Computed values

## low-density a-InGaZnO4 model with ρ = 5.24 g·cm⁻³, Ga atom (bonded to 4 O at 1.82 to 1.86 Å), melt-quench model no. 6, without defects
LAK on r2SCAN geometries results
remark: such values missed their lab check; a learned potential made the glass
⁷¹Ga C_Q: 11.9 MHz